Simulation summary

C-type scandium(III) oxide, F interstitial (F_i) by DFT-HSE06 (remark: a lower state may be missing; the guest may have taken a host atom's site; a further charge may be stable; this method missed its lab check) -> highest stable charge 2 e
luzonite AlAs4Ga3, Mo dopant on a Ga site (Mo_Ga), an ordered alloy by DFT-HSE06 -> highest stable charge 1 e, lowest stable charge -1 e